Compound & Space group & Method & Calculated band gap [eV] \\
\hline
C16H20S2 & P-1 & DSH & 4.69 \\